Computed values

* stack of two oppositely oriented HfSe2 monolayers in the AbC CbA arrangement, biaxial strain ε = +4%, site order: bottom to top, uppercase = anion: optB86b-vdW (remark: not checked against measurements; sensitive to the choice of valence shells) energy referenced to the AbC AcB stacking order 70.73 meV per unit cell, van der Waals gap (distance between facing atomic planes) 3.661 angstrom